aqueous equilibrium [SiO2(C2H3O2)(OH)]²⁻ + C2H4O2 + H2O ⇌ [Si(C2H3O2)2(OH)4]²⁻, ligand, in any protonation state: acetate; PBE0-D3(BJ)/SMD//B3LYP-D4 with 12 explicit outer waters (remark: not checked against measurements, and ωB97M-V/SMD's mean absolute error on binding constants is 1.8 log units); log10 of the equilibrium constant at 25 °C: -5.8
reaction [CrO2(O2)(H2O)] + H2O2 ⇌ [CrO(O2)2(H2O)] + H2O in aqueous solution, ligand, in any protonation state: peroxide; LC-ωPBE-D3(BJ)/SMD//B3LYP-D4 with no outer waters (remark: not checked against measurements, and ωB97M-V/SMD's mean absolute error on binding constants is 8.1 log units); log10 of the equilibrium constant at 25 °C: 5.8
aqueous equilibrium [MoO(OH)3(H2O)] + Cl⁻ + H⁺ ⇌ [MoOCl(OH)2(H2O)2]; ωB97M-V/SMD//B3LYP-D4 with 12 explicit outer waters (remark: not checked against measurements, and ωB97M-V/SMD's mean absolute error on binding constants is 1.8 log units); log10 of the equilibrium constant at 25 °C: 1.8; standard Gibbs energy of reaction at 25 °C: -10.0 kJ/mol
aqueous equilibrium [TeO(OH)2(H2O)] + Cl⁻ + H2O + H⁺ ⇌ [TeCl(OH)3(H2O)2]; LC-ωPBE-D3(BJ)/SMD//B3LYP-D4 with no outer waters and a literature proton hydration energy (remark: not checked against measurements, and ωB97M-V/SMD's mean absolute error on binding constants is 8.1 log units); log10 of the equilibrium constant at 25 °C: 7.7
the aqueous equilibrium [Hf(OH)6]²⁻ + C2H5NO2 ⇌ [Hf(C2H4NO2)(OH)5]²⁻ + H2O, ligand, in any protonation state: glycinate; DLPNO-CCSD(T)/CBS//B3LYP-D4 plus ωB97M-V/SMD solvation with no outer waters (remark: not checked against measurements, and ωB97M-V/SMD's mean absolute error on binding constants is 8.1 log units); log10 of the equilibrium constant at 25 °C: 4.3
substitution step from [TeO(OH)5]⁻ to [TeO(HO2)(OH)4]⁻ in water (H2O2 consumed, H2O released), ligand, in any protonation state: peroxide; PBE0-D3(BJ)/SMD//B3LYP-D4 with 12 explicit outer waters (remark: not checked against measurements, and ωB97M-V/SMD's mean absolute error on binding constants is 1.8 log units); log10 of the equilibrium constant at 25 °C: -0.1
reaction [MoO2(OH)2(H2O)] + C9H7NO ⇌ [MoO2(C9H6NO)(OH)(H2O)] + H2O in aqueous solution, ligand, in any protonation state: 8-hydroxyquinolinate; r²SCAN-D4/SMD//B3LYP-D4 with no outer waters (remark: not checked against measurements, and ωB97M-V/SMD's mean absolute error on binding constants is 8.1 log units); log10 of the equilibrium constant at 25 °C: 6.3
reaction [TaO(OH)3(H2O)2] + NH2OH ⇌ [Ta(NH2O)(OH)4(H2O)] + H2O in aqueous solution, ligand, in any protonation state: hydroxylamine; r²SCAN-D4/SMD//B3LYP-D4 with 12 explicit outer waters (remark: not checked against measurements, and ωB97M-V/SMD's mean absolute error on binding constants is 1.8 log units); log10 of the equilibrium constant at 25 °C: 5.4